Computed values

tetragonal Ga9MgZr2 (space group P4/mmm); r2SCAN meta-GGA; ρλ figure of merit along the worst transport axis 12.9 ×10⁻¹⁶ Ω m²
tetragonal CoIn3Pt12 (space group P4/mmm); r2SCAN meta-GGA; ρλ figure of merit along the worst transport axis 16.9 ×10⁻¹⁶ Ω m²; current spin polarisation P 11 %